We ran DD-RSH-CAM on the point defect Zn_{Ca} in tetragonal CaZnF4 in No. 88 and found that its donor level (0/+) above Ev is 3.52 eV and its donor level (0/+) below Ec is 8.35 eV.
When the point defect N_{O} in rhombohedral Sc6TeO12 in No. 148 (18f (0.03, 0.19, 0.88)) is calculated with r²SCAN with HSE06 band edges (remark: further charges may be stable), the transition level (0/2+) above Ev is 1.82 eV, the transition level (0/2+) below Ec is 3.58 eV, the acceptor level (-/0) above Ev is 2.10 eV and the acceptor level (-/0) below Ec is 3.30 eV.
When the point defect Li_{Zn} in tetragonal CdZnSe2 in No. 122 is calculated with HSE06 (remark: further charges may be stable), the transition level (-/+) above Ev is 0.10 eV and the transition level (-/+) below Ec is 1.80 eV.
When the point defect Si_{Ga} in zinc-blende gallium(III) nitride is calculated with r²SCAN with HSE06 band edges, the donor level (0/+) above Ev is 2.98 eV and the donor level (0/+) below Ec is 0.02 eV. Experimentally, GaN (P63mc) has a defect level below the conduction band of 28 meV (for Si, donor, ion-implanted). Experimentally, GaN (wurtzite, P63mc) has a defect level below the conduction band of 0.02 eV (for Si, donor, minimum ionisation energy).
We ran r2SCAN on a vacancy of Mg next to a vacancy of Mg in MgO in Fm-3m (remark: the host may rearrange around v_Mg–v_Mg(+1); a lower state of v_Mg–v_Mg(+1) may be missing; v_Mg–v_Mg(0) can rearrange into a lower defect; the host may rearrange around v_Mg–v_Mg(0)) and found that its donor level (0/+) above Ev is -0.06 eV.
We ran HSE06 on the point defect I_{Te} in hexagonal cadmium telluride in No. 181 and found that its donor level (0/+) above Ev is 0.92 eV and its donor level (0/+) below Ec is 0.00 eV. When CdTe (F-43m) is measured, the defect level below the conduction band is 14.8 meV (for I, donor, Te site, Hall effect).
We ran r²SCAN+rVV10 with HSE06 band edges on the point defect C_{P} in orthorhombic BaCaMgAsP in No. 36 and found that its acceptor level (-/0) above Ev is 0.65 eV and its acceptor level (-/0) below Ec is 0.67 eV.
When the point defect C_{As} in monoclinic Ba2GeAs2 in No. 14 (4e site (0.24, 0.6, 0.66)) is calculated with HSE06, the acceptor level (-/0) above Ev is 0.43 eV and the acceptor level (-/0) below Ec is 0.48 eV.
When interstitial Ar in HfO2 in Pca21 is calculated with HSE06 (remark: further charges may be stable), the transition level (2-/0) above Ev is 5.07 eV and the transition level (2-/0) below Ec is 1.01 eV.
When the point defect Pm_{K} in cubic potassium telluride in No. 225 is calculated with HSE06 (remark: further charges may be stable; 4f levels left out), the double donor level (+/2+) above Ev is 2.26 eV and the double donor level (+/2+) below Ec is 0.74 eV.
We ran HSE06 on the N_{O}–N_{O} pair in sinoite (disilicon dinitride oxide) and found that its double donor level (+/2+) above Ev is 0.24 eV, its double donor level (+/2+) below Ec is 6.37 eV, its donor level (0/+) above Ev is 1.80 eV, its donor level (0/+) below Ec is 4.81 eV, its transition level (2-/0) above Ev is 2.72 eV and its transition level (2-/0) below Ec is 3.89 eV.
We ran r²SCAN+rVV10 with HSE06 band edges on the point defect Te_{Sb} in monoclinic Cs3Al2Sb3 in No. 11 (2e site (0.68, 0.25, 0.27)) (remark: further charges may be stable) and found that its donor level (0/+) above Ev is 1.21 eV and its donor level (0/+) below Ec is 0.05 eV.
We ran HSE06 on the point defect Va_{H} in triclinic C20H10BF2N3S4 in No. 2 (Wyckoff 2i, at 0.34 0.01 0.49 in direct coordinates) and found that its acceptor level (-/0) above Ev is 1.64 eV and its acceptor level (-/0) below Ec is 0.75 eV.
When the point defect Va_{Al} in rhombohedral InAlSb2 in No. 160 is calculated with HSE06 (remark: further charges may be stable), the transition level (-/+) above Ev is 0.11 eV, the transition level (-/+) below Ec is 1.05 eV, the transition level (3-/-) above Ev is 0.65 eV and the transition level (3-/-) below Ec is 0.51 eV.
We ran HSE06 on Ni on Ag's site in BaAgSF in P4/nmm and found that its donor level (0/+) above Ev is 1.19 eV and its donor level (0/+) below Ec is 1.33 eV.
We ran r²SCAN with HSE06 band edges on the point defect F_{S} in orthorhombic Sc2SeS2 in No. 71 and found that its donor level (0/+) above Ev is 2.11 eV and its donor level (0/+) below Ec is 0.02 eV.
When the point defect H_{i} in orthorhombic HgZn3Se4 in No. 31 is calculated with DD-RSH-CAM, the transition level (-/+) above Ev is 1.95 eV and the transition level (-/+) below Ec is 0.25 eV.
When the point defect Te_{Bi} in rhombohedral LaMg3Bi3 in No. 148 is calculated with r²SCAN+rVV10 with HSE06 band edges (remark: further charges may be stable), the donor level (0/+) above Ev is 1.02 eV and the donor level (0/+) below Ec is 0.02 eV.
When the point defect H_{i} in orthorhombic strontium tellurate in No. 60 is calculated with DD-RSH-CAM, the transition level (-/+) above Ev is 4.88 eV and the transition level (-/+) below Ec is 1.66 eV.
We ran r2SCAN on the Si_{C}–H_{i} pair in 4H-silicon carbide in No. 186 and found that its transition level (-/+) above Ev is 1.46 eV.
When the point defect F_{O} in monoclinic Sr6Y2Ga4O15 in No. 5 (Wyck. 4c, x/a = 0.07, y/b = 0.64, z/c = 0.69) is calculated with r²SCAN with HSE06 band edges, the transition level (-/+) above Ev is 4.08 eV and the transition level (-/+) below Ec is 1.15 eV.
We ran r²SCAN with HSE06 band edges on the point defect Va_{Cu} in stannite-type CCdTS and found that its acceptor level (-/0) above Ev is 0.06 eV and its acceptor level (-/0) below Ec is 1.00 eV.
When the point defect H_{i} in stannite copper cadmium germanium selenide is calculated with HSE06, the donor level (0/+) above Ev is 0.85 eV and the donor level (0/+) below Ec is 0.00 eV.
When Sn on Bi's site in Hf2RuPdBi2 in I-42d is calculated with r²SCAN with HSE06 band edges, the acceptor level (-/0) above Ev is 0.01 eV and the acceptor level (-/0) below Ec is 0.54 eV.